Calculated properties

Calculations on gaseous SnMe(NH2)2 (name: diamido(methyl)tin) with G0W0@ωB97X-D3(BJ)//ωB97X-D3(BJ) (remark: not checked against measurements) yield a vertical ionization energy from occupied level 7 (counted from the HOMO, degenerate levels as one) of 11.4 eV, a vertical ionization energy from occupied level 8 (counted from the HOMO, degenerate levels as one) of 12.4 eV, a vertical ionization energy from occupied level 9 (counted from the HOMO, degenerate levels as one) of 14.2 eV, a vertical ionization energy from occupied level 10 (counted from the HOMO, degenerate levels as one) of 15.7 eV, a vertical ionization energy from occupied level 11 (counted from the HOMO, degenerate levels as one) of 15.8 eV and a vertical ionization energy from occupied level 12 (counted from the HOMO, degenerate levels as one) of 15.9 eV.